Calculated properties

Mg8Pd2Sn3 (Cmmm); r2SCAN; resistivity times mean free path along worst axis 45.5 ×10⁻¹⁶ Ω m²